InZnTi₃ (No. 12)
functional: r2SCAN
maximum sphere-projected spin moment: 0.87 μ_B

RhRuMnTi (No. 216)
functional: r2SCAN
maximum sphere-projected spin moment: 3.83 μ_B

SnCrLiCl₆ (No. 163)
functional: r2SCAN+U
maximum sphere-projected spin moment: 2.76 μ_B

Y4Co4Al (C2/m)
functional: r2SCAN
maximum sphere-projected spin moment: 1.38 μ_B

Ba2PtNpO6 (C2/m)
functional: r2SCAN+U
maximum sphere-projected spin moment: 1.03 μ_B

Fe₂ZnF₆ (No. 136)
functional: r2SCAN+U
maximum sphere-projected spin moment: 3.46 μ_B
energy by which the best altermagnetic configuration is favored over the best non-altermagnetic one: -0.1 meV per magnetic atom

AgPdS₂O₈ (No. 12)
functional: r2SCAN
maximum sphere-projected spin moment: 0.68 μ_B

Heusler InAg₂Gd
functional: r2SCAN
maximum sphere-projected spin moment: 7.13 μ_B